Relaxed structures from a DFT study of an ordered monolayer of the phosphonic acid C2H7O3P (R-PO(OH)2 → RPO3H* + H*, R = ethyl, H* on a surface anion) on bare rutile TiO2(110)

They can include metastable forms, forms that only their symmetry keeps from distorting, and reference structures, such as a clean host or a free molecule. Many lattices were held, and may come from another functional. Learned potentials proposed many of the starting structures, and made any amorphous part.

A slab (4 C, 18 H, 32 O, 2 P and 12 Ti atoms), relaxed in rev-vdW-DF2 with the first 18 atoms held:
68
Lattice="4.7614 3.4867 0 -3.8299 5.23 0 0 0 36" pbc="T T F"
H -3.136 5.734 1
H -0.756 7.477 1
H -0.01 4.998 1.433
H 2.371 6.741 1.433
O -1.346 6.812 1.391
O 1.035 8.555 1.391
O -1.915 2.615 2.001
O 0.466 4.358 2.001
Ti 0 0 3.27
Ti 2.381 1.743 3.27
O 0.441 1.895 3.27
Ti -0.725 3.487 3.27
O 2.821 3.639 3.27
O -1.89 5.078 3.27
Ti 1.656 5.23 3.27
O 0.491 6.821 3.27
O -1.915 2.615 4.538
O 0.466 4.358 4.538
O -3.808 5.222 5.296
O -1.427 6.966 5.297
O 2.417 4.207 6.544
Ti -2.633 6.084 6.539
Ti 2.851 6.09 6.55
O 0.033 2.463 6.553
Ti 0.481 4.346 6.557
O -1.452 4.495 6.56
O 0.927 6.238 6.55
Ti -0.257 7.824 6.596
O -3.807 5.223 7.847
O -1.431 6.97 7.849
O 0.494 4.361 8.556
O 2.84 6.084 8.554
Ti -0.722 3.479 9.688
O 0.457 1.89 9.835
O 2.833 3.657 9.771
Ti -3.82 5.231 9.84
O 0.518 6.801 9.784
O -1.869 5.075 9.853
Ti 1.659 5.225 9.932
Ti -1.441 6.973 9.871
O -1.881 2.616 11.117
O 0.461 4.325 11.125
O 2.549 1.899 11.792
O 0.81 8.619 11.799
H -1.677 2.883 12.083
H 0.117 4.166 12.07
P -0.15 7.74 12.694
H -2.663 5.42 13.155
O -0.814 3.534 13.261
H 1.98 4.015 13.409
O 0.681 6.663 13.366
C 2.92 3.663 13.865
H 3.6 4.531 13.904
O -2.339 5.437 14.095
H 0.28 5.862 14.407
P -1.243 4.343 14.48
O -0.069 5.137 15.129
H 2.014 2.215 15.225
C 2.674 3.091 15.263
H 2.124 6.148 15.402
H 3.619 2.788 15.738
C -1.898 3.352 15.827
H 2.191 3.85 15.893
H -0.245 1.92 15.956
H -2.448 4.049 16.484
C -0.811 2.603 16.607
H -0.098 3.304 17.064
H -1.271 2.003 17.406

A slab (4 C, 18 H, 32 O, 2 P and 12 Ti atoms), relaxed in rev-vdW-DF2 with the first 18 atoms held:
68
Lattice="-6.2106 3.4867 0 -4.7614 -3.4867 0 0 0 36" pbc="T T F"
H -10.278 0.504 1
H -7.898 2.247 1
H -7.152 -0.232 1.433
H -4.771 1.511 1.433
O -8.488 1.582 1.391
O -6.107 3.325 1.391
O -6.676 -0.872 2.001
O -4.296 0.872 2.001
Ti -2.381 -1.743 3.27
O -4.321 -1.591 3.27
O -9.032 -0.152 3.27
Ti -5.486 0 3.27
Ti 0 0 3.27
O -1.94 0.152 3.27
O -6.651 1.591 3.27
Ti -3.105 1.743 3.27
O -6.676 -0.872 4.538
O -4.296 0.872 4.538
O -10.953 -0.009 5.315
O -8.565 1.731 5.31
O -4.719 -1.036 6.549
Ti -9.759 0.862 6.525
O -8.609 -0.734 6.566
O -2.338 0.706 6.554
Ti -4.294 0.86 6.554
O -6.214 1.022 6.563
Ti -7.408 2.602 6.552
Ti -6.662 -0.884 6.686
O -10.942 -0.005 7.868
O -8.576 1.742 7.873
O -4.283 0.828 8.544
O -6.668 -0.87 8.56
Ti -6.218 3.478 9.729
O -1.896 0.165 9.82
O -6.619 1.575 9.842
Ti -8.577 1.69 9.84
O -4.309 -1.632 9.921
O -9.015 -0.16 9.892
Ti -3.152 1.672 9.853
Ti -5.43 0.022 9.953
O -4.269 0.853 11.076
O -6.68 -0.905 11.188
O -2.215 -1.593 11.784
H -6.549 -1.432 12.009
O -6.335 3.339 12.021
H -4.397 -3.008 12.69
P -1.425 -0.761 12.795
O -2.182 0.457 13.333
H -6.276 0.975 13.557
O -4.023 -2.285 14.036
C -7.076 1.559 14.04
H -3.53 0.297 14.052
H -7.943 0.889 14.157
H -6.537 -2.059 14.505
O -4.327 0.181 14.688
P -4.595 -1.329 15.049
O -6.165 -1.439 15.221
H -5.616 2.551 15.321
C -6.612 2.099 15.393
H -1.099 -0.632 15.789
H -6.559 1.266 16.109
H -2.845 -1.587 16.63
C -3.943 -1.589 16.711
H -4.242 -2.606 17.015
H -4.105 0.469 17.421
C -4.422 -0.541 17.722
H -5.52 -0.545 17.807
H -4.004 -0.75 18.718

A slab (4 C, 18 H, 32 O, 2 P and 12 Ti atoms), relaxed in rev-vdW-DF2 with the first 18 atoms held:
68
Lattice="4.7614 3.4867 0 -3.8299 5.23 0 0 0 36" pbc="T T F"
H -3.136 5.734 1
H -0.756 7.477 1
H -0.01 4.998 1.433
H 2.371 6.741 1.433
O -1.346 6.812 1.391
O 1.035 8.555 1.391
O -1.915 2.615 2.001
O 0.466 4.358 2.001
Ti 0 0 3.27
Ti 2.381 1.743 3.27
O 0.441 1.895 3.27
Ti -0.725 3.487 3.27
O 2.821 3.639 3.27
O -1.89 5.078 3.27
Ti 1.656 5.23 3.27
O 0.491 6.821 3.27
O -1.915 2.615 4.538
O 0.466 4.358 4.538
O -3.814 5.21 5.301
O -1.424 6.963 5.299
O 0.034 2.454 6.533
Ti -1.893 2.616 6.554
O 2.427 4.208 6.552
Ti 0.495 4.341 6.573
O -1.443 4.499 6.55
Ti -2.635 6.076 6.562
O 0.925 6.233 6.571
Ti -0.248 7.823 6.563
O 2.373 1.739 7.846
O -3.802 5.214 7.86
O -1.866 2.645 8.548
O 0.496 4.305 8.557
O 2.84 3.64 9.776
Ti 1.758 5.246 9.795
O 0.493 6.773 9.753
Ti -1.474 6.953 9.82
O 0.427 1.86 9.885
Ti -0.65 3.494 9.853
O -1.88 5.055 9.868
Ti 0.945 8.643 9.869
O 0.495 4.398 11.146
O 2.854 6.083 11.106
O 2.44 1.839 11.744
O 0.782 8.423 11.855
H 0.387 4.998 11.952
H -1.633 2.697 12.161
P -0.212 7.496 12.668
H -2.75 5.058 13.128
O 0.52 6.24 13.153
O -1.096 2.904 13.394
H 2.002 3.702 13.571
C 2.941 3.299 13.987
H 3.63 4.151 14.086
O -2.409 5.036 14.07
H 0.192 5.366 14.294
P -1.385 3.896 14.493
O -0.103 4.653 15
H 1.979 1.786 15.236
C 2.685 2.62 15.333
H 1.897 5.967 15.684
H -0.212 7.465 15.773
C -2.031 3.133 15.988
H 2.251 3.352 16.03
H -0.485 1.586 16.132
H -2.455 3.942 16.608
C -0.962 2.351 16.763
H -0.174 3.022 17.131
H 3.344 5.329 17.626

A slab (4 C, 20 H, 45 O, 2 P and 18 Ti atoms), relaxed in rev-vdW-DF2 with the first 27 atoms held:
89
Lattice="-8.5913 1.7433 0 1.4492 -6.9734 0 0 0 36" pbc="T T F"
H -6.449 -4.726 1
H -4.068 -2.983 1
H -1.687 -1.239 1
H -3.322 -5.462 1.433
H -0.941 -3.719 1.433
O -4.658 -3.648 1.391
O -2.277 -1.905 1.391
H -7.152 -0.232 1.433
O -8.488 1.582 1.391
O -0.466 -4.358 2.001
O -6.676 -0.872 2.001
O -4.296 0.872 2.001
O -5.202 -5.382 3.27
Ti -1.656 -5.23 3.27
O -2.821 -3.639 3.27
Ti -4.761 -3.487 3.27
Ti 0.725 -3.487 3.27
O -6.701 -3.335 3.27
O -0.441 -1.895 3.27
Ti -2.381 -1.743 3.27
O -4.321 -1.591 3.27
Ti -5.486 0 3.27
Ti 0 0 3.27
O -1.94 0.152 3.27
O -0.466 -4.358 4.538
O -6.676 -0.872 4.538
O -4.296 0.872 4.538
O -4.732 -3.508 5.317
O -2.355 -1.766 5.311
O -8.56 1.726 5.314
O -0.892 -6.276 6.529
O -7.093 -2.782 6.522
Ti -3.537 -2.635 6.539
O -4.711 -1.037 6.534
Ti -1.151 -0.876 6.53
Ti -5.921 -4.355 6.57
Ti -0.431 -4.373 6.62
O -2.387 -4.22 6.576
O -0.004 -2.475 6.579
Ti -6.646 -0.879 6.624
Ti -4.272 0.852 6.574
O -6.22 1.009 6.572
O -7.139 -5.22 7.88
O -4.763 -3.488 7.889
O -2.363 -1.75 7.86
O -0.388 -4.429 8.531
O -6.613 -0.929 8.545
O -4.276 0.837 8.532
Ti -1.619 -5.314 9.772
O -2.787 -3.684 9.794
Ti -4.725 -3.518 9.838
O -0.375 -1.933 9.77
Ti -2.338 -1.833 9.757
Ti -8.557 1.693 9.805
O -5.193 -5.423 9.871
O -6.686 -3.383 9.946
Ti -7.734 -1.726 9.884
O -4.259 -1.635 9.921
O -1.926 0.104 9.872
Ti -5.41 0.008 9.987
O -0.5 -4.303 11.135
O -6.624 -0.895 11.125
O -4.215 0.854 11.092
H -1.019 -3.63 11.64
O -4.645 -3.61 11.829
O -2.061 -1.951 11.841
O -0.226 -0.169 11.914
H -3.212 0.499 12.306
H -5.759 -1.152 12.471
P -1.446 -0.799 12.654
H -6.858 -4.292 12.837
O -2.524 0.283 13.026
P -5.09 -3.065 13.172
O -5.17 -1.498 13.233
O -6.51 -3.625 13.543
H -7.697 -0.645 13.512
H -3.687 -5.571 13.586
H -0.465 -3.476 13.852
H -2.955 -3.182 14.128
C 0.057 -2.57 14.199
C -0.872 -1.356 14.267
C -3.934 -3.575 14.439
C -3.892 -5.105 14.561
H -0.364 -0.484 14.715
H -4.846 -5.502 14.939
H -1.767 -1.547 14.882
H 0.477 -2.793 15.191
H -3.092 -5.412 15.251
H -4.216 -3.087 15.387

A slab (4 C, 20 H, 45 O, 2 P and 18 Ti atoms), relaxed in rev-vdW-DF2 with the first 27 atoms held:
89
Lattice="7.142 5.2301 0 -3.8299 5.23 0 0 0 36" pbc="T T F"
H -3.136 5.734 1
H -0.756 7.477 1
H 1.625 9.221 1
H -0.01 4.998 1.433
H 2.371 6.741 1.433
O -1.346 6.812 1.391
H 4.751 8.485 1.433
O 1.035 8.555 1.391
O 3.415 10.299 1.391
O -1.915 2.615 2.001
O 0.466 4.358 2.001
O 2.846 6.102 2.001
Ti 0 0 3.27
Ti 2.381 1.743 3.27
O 0.441 1.895 3.27
Ti -0.725 3.487 3.27
Ti 4.761 3.487 3.27
O 2.821 3.639 3.27
O -1.89 5.078 3.27
Ti 1.656 5.23 3.27
O 5.202 5.382 3.27
O 0.491 6.821 3.27
Ti 4.037 6.973 3.27
O 2.871 8.565 3.27
O -1.915 2.615 4.538
O 0.466 4.358 4.538
O 2.846 6.102 4.538
O -3.802 5.207 5.308
O -1.412 6.953 5.316
O 0.955 8.689 5.318
O 0.049 2.445 6.525
O 2.433 4.194 6.52
O 4.805 5.926 6.527
Ti -2.605 6.086 6.523
Ti 2.141 9.564 6.54
Ti -1.888 2.593 6.627
Ti 0.498 4.336 6.589
O -1.447 4.499 6.579
Ti 2.869 6.081 6.59
O 0.926 6.239 6.58
Ti -0.227 7.832 6.578
O 3.303 7.978 6.568
O 2.374 1.765 7.881
O -3.815 5.216 7.855
O 0.942 8.715 7.894
O 0.558 4.308 8.527
O 2.896 6.044 8.547
O 5.275 7.772 8.529
O -1.823 5.043 9.738
Ti -0.596 3.511 9.798
Ti -1.431 6.943 9.806
Ti 4.046 6.86 9.797
O 2.922 8.51 9.807
Ti 0.984 8.642 9.849
Ti 3.366 10.378 9.751
O 0.422 1.824 9.893
O 2.872 3.587 9.941
O 5.276 5.352 9.938
O 0.5 6.775 9.872
Ti 1.698 5.188 10.042
O 0.473 4.313 11.075
O 2.919 6.095 11.117
O -1.918 2.67 11.19
H -2.45 3.399 11.61
O -3.434 4.96 11.848
O 1.063 8.613 11.84
O -1.658 6.807 11.899
H -0.846 2.174 12.283
H 3.761 5.869 12.429
P 0.971 0.915 12.647
H 2.651 2.732 12.812
O -0.146 1.955 12.993
P 4.417 3.961 13.161
O 4.353 5.527 13.199
O 2.979 3.424 13.499
H -0.48 4.636 13.532
H 1.758 6.617 13.746
H -1.803 3.551 14.009
H 2.714 8.989 14.12
C -1.291 4.491 14.262
C -2.267 5.667 14.278
C 1.711 8.686 14.461
H -1.804 6.58 14.69
C 1.644 7.169 14.691
H -3.156 5.46 14.897
H 0.683 6.881 15.141
H -0.832 4.354 15.253
H 5.303 4.025 15.375
H 2.452 6.848 15.363

A slab (4 C, 20 H, 45 O, 2 P and 18 Ti atoms), relaxed in rev-vdW-DF2 with the first 27 atoms held:
89
Lattice="7.142 5.2301 0 -3.8299 5.23 0 0 0 36" pbc="T T F"
H -3.136 5.734 1
H -0.756 7.477 1
H 1.625 9.221 1
H -0.01 4.998 1.433
H 2.371 6.741 1.433
O -1.346 6.812 1.391
H 4.751 8.485 1.433
O 1.035 8.555 1.391
O 3.415 10.299 1.391
O -1.915 2.615 2.001
O 0.466 4.358 2.001
O 2.846 6.102 2.001
Ti 0 0 3.27
Ti 2.381 1.743 3.27
O 0.441 1.895 3.27
Ti -0.725 3.487 3.27
Ti 4.761 3.487 3.27
O 2.821 3.639 3.27
O -1.89 5.078 3.27
Ti 1.656 5.23 3.27
O 5.202 5.382 3.27
O 0.491 6.821 3.27
Ti 4.037 6.973 3.27
O 2.871 8.565 3.27
O -1.915 2.615 4.538
O 0.466 4.358 4.538
O 2.846 6.102 4.538
O -3.809 5.231 5.315
O -1.438 6.965 5.317
O 0.949 8.709 5.308
O 2.415 4.195 6.548
O -1.456 4.507 6.542
O 0.912 6.246 6.548
Ti -0.24 7.838 6.543
O 3.301 7.994 6.548
Ti 2.147 9.588 6.528
O 0.04 2.455 6.557
Ti -1.899 2.614 6.587
Ti 0.48 4.349 6.589
O 4.806 5.947 6.557
Ti -2.609 6.1 6.569
Ti 2.859 6.097 6.626
O -3.799 5.202 7.882
O -1.433 6.961 7.892
O 0.939 8.715 7.852
O -1.89 2.656 8.528
O 0.465 4.364 8.548
O 2.834 6.11 8.529
O 5.217 5.41 9.738
Ti 4.715 3.534 9.761
O 2.81 3.644 9.836
Ti 1.579 5.223 9.796
Ti -1.44 6.955 9.843
Ti 4.122 7.051 9.792
Ti 3.314 10.448 9.804
O 0.451 1.866 9.924
O -1.896 5.076 9.9
O 0.532 6.855 9.89
O 2.836 8.531 9.896
Ti -0.721 3.484 10.045
O 0.507 4.386 11.116
O 5.219 7.809 11.076
O 2.926 6.042 11.191
H 3.445 5.317 11.631
O 4.666 3.863 11.831
O -1.36 6.975 11.834
O 3.09 10.295 11.919
H 2.805 7.2 12.253
H 1.237 4.158 12.462
P 2.127 9.307 12.648
H 0.281 0.94 12.853
O 2.785 7.925 12.98
P 1.995 2.268 13.174
O 1.827 3.829 13.246
O 0.604 1.636 13.542
H 5.037 6.739 13.616
H 3.669 5.662 14.007
H 0.333 7.355 14.095
C 5.616 4.734 14.29
C 4.689 5.95 14.297
H -0.663 5.943 14.457
C -0.664 7.048 14.452
H 6.599 4.971 14.729
H 5.197 3.903 14.879
H 4.639 6.385 15.307
C 2.837 2.389 15.835
H 2.843 3.489 15.822
H 1.843 2.061 16.173
H -0.253 7.278 16.574

A slab (2 C, 11 H, 29 O, 1 P and 12 Ti atoms), relaxed in rev-vdW-DF2 with the first 18 atoms held:
55
Lattice="-6.2106 3.4867 0 -4.7614 -3.4867 0 0 0 36" pbc="T T F"
H -10.278 0.504 1
H -7.898 2.247 1
H -7.152 -0.232 1.433
H -4.771 1.511 1.433
O -8.488 1.582 1.391
O -6.107 3.325 1.391
O -6.676 -0.872 2.001
O -4.296 0.872 2.001
Ti -2.381 -1.743 3.27
O -4.321 -1.591 3.27
O -9.032 -0.152 3.27
Ti -5.486 0 3.27
Ti 0 0 3.27
O -1.94 0.152 3.27
O -6.651 1.591 3.27
Ti -3.105 1.743 3.27
O -6.676 -0.872 4.538
O -4.296 0.872 4.538
O -10.958 0.005 5.313
O -8.579 1.745 5.315
Ti -6.668 -0.87 6.541
O -8.598 -0.714 6.539
O -6.232 1.016 6.538
Ti -7.391 2.62 6.54
O -4.726 -1.023 6.565
O -2.346 0.72 6.565
Ti -9.78 0.855 6.575
Ti -4.296 0.87 6.639
O -8.572 1.748 7.877
O -6.181 3.463 7.88
O -6.683 -0.851 8.533
O -4.327 0.926 8.541
Ti -7.88 -1.677 9.784
Ti -2.418 -1.666 9.782
O -4.352 -1.568 9.758
Ti -4.769 -3.476 9.875
O -9.01 -0.121 9.876
Ti -5.579 -0.026 9.934
O -1.927 0.181 9.855
O -6.662 1.615 9.943
O -6.718 -0.864 11.082
O -4.225 0.789 11.16
H -3.69 0.12 11.659
O -2.713 -1.559 11.84
O -10.76 0.142 11.858
H -7.784 -0.486 12.334
P -9.581 0.773 12.635
O -8.476 -0.281 13.04
H -6.048 -1.796 13.619
H -5.041 -0.333 13.56
C -5.232 -1.26 14.123
C -3.983 -2.141 14.224
H -3.144 -1.618 14.713
H -4.185 -3.051 14.813
H -5.575 -0.972 15.128

A slab (2 C, 11 H, 29 O, 1 P and 12 Ti atoms), relaxed in rev-vdW-DF2 with the first 18 atoms held:
55
Lattice="4.7614 3.4867 0 -3.8299 5.23 0 0 0 36" pbc="T T F"
H -3.136 5.734 1
H -0.756 7.477 1
H -0.01 4.998 1.433
H 2.371 6.741 1.433
O -1.346 6.812 1.391
O 1.035 8.555 1.391
O -1.915 2.615 2.001
O 0.466 4.358 2.001
Ti 0 0 3.27
Ti 2.381 1.743 3.27
O 0.441 1.895 3.27
Ti -0.725 3.487 3.27
O 2.821 3.639 3.27
O -1.89 5.078 3.27
Ti 1.656 5.23 3.27
O 0.491 6.821 3.27
O -1.915 2.615 4.538
O 0.466 4.358 4.538
O -3.802 5.205 5.316
O -1.409 6.954 5.314
O 0.045 2.444 6.518
O 2.428 4.188 6.544
Ti 0.491 4.331 6.529
Ti -0.218 7.836 6.548
O -1.443 4.499 6.575
Ti -2.588 6.103 6.561
O 0.918 6.227 6.595
Ti -1.888 2.599 6.676
O 2.364 1.759 7.889
O -3.792 5.22 7.869
O 0.502 4.247 8.537
O -1.846 2.572 8.555
O 0.516 6.747 9.722
Ti 1.646 5.125 9.778
Ti 0.986 8.638 9.776
O 2.907 3.64 9.887
O -1.831 5.039 9.875
Ti -1.407 6.898 9.861
O 0.455 1.818 9.975
Ti -0.594 3.448 9.962
O 0.526 4.349 11.055
O 2.796 6.114 11.239
H 2.251 6.841 11.649
O -1.233 7.071 11.839
O 1.042 8.258 11.823
H 2.917 4.827 12.419
P 3.585 2.726 12.627
O 2.937 4.088 13.103
H 0.492 6.083 13.837
C 0.185 7.098 14.144
H -2.561 4.425 14.35
H -0.746 6.989 14.725
C 1.283 7.803 14.948
H 0.03 0.091 15.26
H 1.528 7.223 15.849

A slab (2 C, 11 H, 29 O, 1 P and 12 Ti atoms), relaxed in rev-vdW-DF2 with the first 18 atoms held:
55
Lattice="4.7614 3.4867 0 -3.8299 5.23 0 0 0 36" pbc="T T F"
H -3.136 5.734 1
H -0.756 7.477 1
H -0.01 4.998 1.433
H 2.371 6.741 1.433
O -1.346 6.812 1.391
O 1.035 8.555 1.391
O -1.915 2.615 2.001
O 0.466 4.358 2.001
Ti 0 0 3.27
Ti 2.381 1.743 3.27
O 0.441 1.895 3.27
Ti -0.725 3.487 3.27
O 2.821 3.639 3.27
O -1.89 5.078 3.27
Ti 1.656 5.23 3.27
O 0.491 6.821 3.27
O -1.915 2.615 4.538
O 0.466 4.358 4.538
O -3.814 5.217 5.308
O -1.425 6.968 5.307
O 0.044 2.461 6.538
Ti 0.478 4.352 6.544
O -1.457 4.501 6.548
Ti -2.616 6.099 6.544
Ti -1.891 2.61 6.636
O 2.413 4.196 6.556
O 0.921 6.243 6.566
Ti -0.232 7.844 6.56
O -3.813 5.239 7.863
O -1.438 6.951 7.864
O -1.875 2.619 8.547
O 0.455 4.339 8.546
Ti 1.657 5.238 9.728
Ti 0.004 0.004 9.824
O 2.82 3.628 9.79
O 0.527 6.814 9.781
Ti -1.435 6.944 9.807
O 0.464 1.886 9.891
O -1.887 5.058 9.901
Ti -0.62 3.546 9.992
O 0.553 4.354 11.101
O 2.85 6.086 11.156
O 4.546 3.424 11.835
O -1.27 7.002 11.821
H 3.076 5.555 11.951
H 1.56 4.082 12.369
P 3.352 2.827 12.602
O 2.346 4.007 13.016
H 0.721 6.492 13.871
C 0.139 7.388 14.148
H -2.903 5.227 14.318
H -0.732 7.048 14.733
C 1 8.39 14.926
H 4.25 4.053 15.204
H 1.38 7.931 15.85
